First-principles data

[HSE] silicon, substitutional Be (BeSi), charge -1, spin 1/2, about C3v symmetry, nucleus: Si with 4 Si at 2.36 to 2.38 Å, 5.77 Å from the atom with the most spin, mean of 3 alike (remark: probably depends on the cell's size; the isotropic part lacks core polarization): eigenvalue of A(²⁹Si) closest to zero = -6.97 MHz, ²⁹Si principal hyperfine coupling constant (intermediate in magnitude) = -7.29 MHz, largest-magnitude principal value of the ²⁹Si hyperfine tensor = -22.2 MHz